Simulation summary

We ran HSE06-D3(BJ)//r2SCAN+rVV10 with a ωB97M-V cluster correction on the etch step (*NH)SiF2(CH3) + HF(g) + H2O(g) → *NH2 + H2O(g) + SiF3(CH3)(g) (HF breaking the last Si-N back bond, with H2O as the proton's relay) on OH-terminated SiO2(101) (α-cristobalite, single silanols, 4.9 OH nm⁻²) (computational cell spanning 1.63 nm² in the surface plane) (remark: not checked against measurements) and found that its co-adsorption energy of both molecules before reaction (negative if bound) is -1.26 eV, its reaction energy (from the separated reactants to the separated products) is -0.47 eV, its reaction energy (from the separated reactants to the adsorbed products, before desorption) is -1.31 eV and its desorption energy of both gaseous products is 0.84 eV.
We ran rev-vdW-DF2//r2SCAN+rVV10 on the etch step (*N)SiF3 + HF(g) + NH3(g) → *NH + NH3(g) + SiF4(g) (HF breaking the last Si-N back bond, with NH3 as the proton's relay; once the site has reacted with 2 HF) on amorphous Si3N4 with 4.3 NH2 and 4.3 NH per nm² (at the Si that starts bonded to F at 1.57, F at 1.58, F at 1.59 and N at 1.68 Å, whose 1.68 Å bond breaks, 1.16 nm² cell) (remark: not checked against measurements; one patch of a glass that a learned potential made; one site of one small amorphous model; the reference surface relaxed to a lower form; the surface is metastable, as it has a lower form) and found that its co-adsorption energy of both molecules before reaction (negative if bound) is -1.52 eV.